First-principles data

When orthorhombic SrSe₃ in Pca2₁ is calculated with r2SCAN+rVV10, the magnetic moment is 0.00 μB per atom. When tetragonal Zn₂Ga₂Te₃ in I4₁/amd is calculated with r2SCAN+rVV10, the magnetic moment is 0.00 μB per atom. We ran r2SCAN on Ni2Ga in Pnma and found that its magnetic moment is 0.00 μB per atom. When Li5Mg2AlP4 in I-42m is calculated with r2SCAN, the magnetic moment is 0.00 μB per atom. When orthorhombic Re₂IrB₆ in Cmcm is calculated with r2SCAN, the magnetic moment is 0.00 μB per atom. When Ba13O12 in Immm is calculated with optB86b-vdW, the magnetic moment is 0.00 μB per atom. We ran HSEsol on orthorhombic Sn₃Ge₅Si₂O₂₀ in Cmm2 and found that its magnetic moment is 0.00 μB per atom. When cubic Ba₂SbBr in Fd-3m is calculated with r2SCAN+rVV10, the magnetic moment is 0.00 μB per atom.